Simulation summary

| crystal | symmetry | theory | result | observed |
|---|---|---|---|---|
| pyrite-type PtSb2 | Pa-3 | r²SCAN+rVV10 | density 10.71 g/cm³; energy above competing phases -199 meV/atom; cohesive energy 4.43 eV/atom; states at Fermi level 0.04 per eV per atom | density = 10.91 g/cm³ (geversite, from X-ray cell) |
| Pt5Au | #12 | r²SCAN+rVV10 | density 21.02 g/cm³; energy above competing phases 27 meV/atom; cohesive energy 5.71 eV/atom; states at Fermi level 1.40 per eV per atom | - |
| ordered Rb0.375K0.625NbN2 | #1 | r2SCAN | density 3.88 g/cm³; energy above competing phases 7 meV/atom; cohesive energy 5.20 eV/atom | - |
| NdThP3Se | #11 | PBEsol | density 6.84 g/cm³; states at Fermi level 0.12 per eV per atom | - |
| Lu5Pt2Ga | I4/mcm | r2SCAN | density 12.05 g/cm³; energy above competing phases 48 meV/atom; cohesive energy 5.39 eV/atom; states at Fermi level 0.98 per eV per atom | - |
| CsVB2O6 | Pmn21 | r2SCAN | density 3.46 g/cm³; energy above competing phases 34 meV/atom; cohesive energy 6.02 eV/atom | - |
| BaCa3Au4 | P4/mmm | PBE | density 8.36 g/cm³; energy above competing phases 41 meV/atom; cohesive energy 3.23 eV/atom; states at Fermi level 0.66 per eV per atom | - |
| LaRuGa | #129 | r2SCAN | density 7.48 g/cm³; energy above competing phases -59 meV/atom; cohesive energy 4.95 eV/atom; states at Fermi level 0.36 per eV per atom | - |
| Sc3MgNi2Ag | #129 | r2SCAN | density 5.13 g/cm³; energy above competing phases 23 meV/atom; cohesive energy 4.04 eV/atom; states at Fermi level 0.64 per eV per atom | - |
| Li6CaCeN4 | P2/m | r2SCAN | density 3.79 g/cm³; energy above competing phases 43 meV/atom; cohesive energy 3.66 eV/atom | - |
| TiBe | Pm-3m | r²SCAN+rVV10 | density 3.78 g/cm³; energy above competing phases 26 meV/atom; cohesive energy 4.56 eV/atom; states at Fermi level 0.24 per eV per atom | - |
| Ta2CTe2 | #164 | r2SCAN | density 10.21 g/cm³; energy above competing phases 2 meV/atom; cohesive energy 6.15 eV/atom; states at Fermi level 0.19 per eV per atom | - |
| NaNbO2 | #194 | r2SCAN | density 5.64 g/cm³; energy above competing phases -88 meV/atom; cohesive energy 5.76 eV/atom | - |
| Zr3Ni | #63 | r2SCAN | density 6.93 g/cm³; energy above competing phases 5 meV/atom; cohesive energy 5.65 eV/atom; states at Fermi level 1.11 per eV per atom | - |
| DyBi3O6 | #148 | r2SCAN | density 8.52 g/cm³; energy above competing phases 72 meV/atom | - |
| MoFeP | #62 | r2SCAN | density 8.48 g/cm³; energy above competing phases 16 meV/atom; cohesive energy 5.02 eV/atom; states at Fermi level 0.37 per eV per atom | - |